* second transition state in the aqueous oxidation of the Ge-Ge bond of Ge(GeH3)2(OH)-GeH3 (a cluster model of germanium) by H2O2 with F⁻, 3 further explicit waters, etchant at 1 mol/L, its parts already together, multistep oxidation; at this point: Ge-O forms, Ge-Ge breaks, O-O breaks and H transfer: ωB97M-V/SMD//B3LYP-D4 Ge-Ge Wiberg bond order (bond to the leaving group) 0.65, intrinsic atomic orbital charge on the central Ge 0.66 e, intrinsic atomic orbital charge on the leaving Ge 0.16 e
* C diffusion along the Σ11 (113)[1-10] symmetric tilt grain boundary in fcc Ir: RPBE (remark: the same calculation in r2SCAN missed its lab check) energy of the substitutional C above the most stable state of C there 0.56 eV, energy of the interstitial C above the most stable state of C there 0.00 eV
* ZB InP, Cr_In center, total spin moment of 2 μB in the +1 charge state and 3 μB in the 0 charge state: DD-r2SCAN (remark: may be a broken-symmetry spin state; such values missed their lab check) vertical emission energy if radiative (electron capture at charge +1) 0.94 eV, vertical photoionization energy (electron release from charge 0) 1.33 eV, vertical emission energy if radiative (hole capture at charge 0) 0.14 eV, vertical photoionization energy (hole release from charge +1) 0.54 eV
* amorphous InGaZnO_x (In/Ga/Zn molar ratio 1/3/6), Zn atom (bonded to 4 O; 2.66 Å from the defect) at an O vacancy holding two H (charge +2; as one H on metal and a hydroxyl; the missing O was bonded to 4 Zn; nearest metals Zn at 1.8 Å, Zn at 2.1 Å, Zn at 2.7 Å, Zn at 2.9 Å and Ga at 3.5 Å): r2SCAN meta-GGA (remark: such values missed their lab check; a learned potential made the glass) quadrupole coupling C_Q of ⁶⁷Zn 17.1 MHz, field-gradient asymmetry η 0.59
* amorphous InGaZnO_x (In/Ga/Zn molar ratio 2/3/1), Ga atom (with a share of the trapped electrons; neighbours O at 1.88, 1.90 and 1.91 Å; nearest metal Ga at 2.38 Å; 2.33 Å from the defect) at interstitial H (charge -1; as a hydroxyl; nearest metals Ga at 2.1 Å, Ga at 2.3 Å, In at 2.4 Å, Zn at 2.7 Å and Zn at 3.2 Å): r2SCAN ΔSCF (remark: not checked against measurements; a learned potential made the glass; the structure isn't a minimum in HSE06; metals trap two of the electrons, and in HSE06 such forms are almost never as stable as charge +1; without the cell's charged background, about 0.2 eV higher per unit of positive charge) core-level Ga 2p binding-energy shift (relative to its element's mean in the defect-free film) -0.83 eV
* the gas-phase protolysis W(CH3)4(OH)2 + H2O → W(CH3)3(OH)3 + CH4: r2SCAN-D4//ωB97X-D3(BJ) (remark: the same calculation in ωB97M-V missed its lab check on transition metals' reaction enthalpies) reaction enthalpy at 298 K -131.6 kJ/mol
* diffusion of Sc along the (11-22)[1-100] symmetric tilt GB in hcp Ru: DFT (PBEsol) (remark: the same calculation in r2SCAN missed its lab check) segregation energy from its most stable site in bulk Ru (negative if bound) -0.55 eV
* H-containing amorphous SiOCN (11 at.% H, simulated as Si40O40N18C10H14), reaction Si-N + CH3OH → Si-OCH3 + H-N of one molecule with one Si-N bond, at one 1.72 Å bond picked for a low transition state, with the attacked Si bonded to 1 O and 3 N, and the leaving N to 1 H and 2 Si at angles of 116° and 116° to the bond, with the molecule beside it, before it reacts: r2SCAN+rVV10 (remark: the glass is a bond-switching model) distance from the attacked Si to the leaving N 1.74 Å, distance from the attacked Si to the molecule's O 3.61 Å, distance from the molecule's O to the transferred H 0.99 Å, distance from the leaving N to the transferred H 1.79 Å
* 5-layer MoS2 slab stacked AbA BcB CbC BcB CbC from bottom to top, site letters run upward through the stack, cations lowercase and anions uppercase: optB86b-vdW (remark: not checked against measurements; this method probably binds layers somewhat too strongly) interlayer binding energy (per interface) 25.31 meV/Å²
* β-Ga2O3, Nb_Ga center, Ga sublattice position coordinated by 6 O atoms, mean separation 2.00 Å, total spin magnetization 0 μB (charge state +2), 1 μB (charge state +1): r2SCAN meta-GGA (remark: from an extrapolated curve; such values missed their lab check) relaxation energy (charge +1, from the geometry of charge +2) 0.92 eV, Huang Rhys factor (charge +1, from the geometry of charge +2) 19
* hafnium zirconium oxide (HfZrO4) in P-1, triclinic, F_i center, atomically ordered alloy: DD-RSH-CAM (remark: a lower state may be missing; the guest may have taken a host atom's site; this method missed its lab check) highest stable charge 3 e
* bare (110)-oriented tantalum surface, surface Ta atom (bonded to H and 10 Ta, and to 2 Si of the adsorbate; 0.1 Å above the adsorbate-free surface's top heavy atom) beside reacted Si2H6 (split into H2Si2 (on Ta) and 4 × H (on Ta)), surface coverage 0.81 nm⁻²: r2SCAN+rVV10 (remark: other products may be lower) bond length Ta-H 2.00 Å, shortest bond length Ta-Ta 2.77 Å, longest bond length Ta-Ta 3.61 Å, shortest bond length Ta-Si (to the adsorbate) 2.54 Å, longest bond length Ta-Si (to the adsorbate) 2.74 Å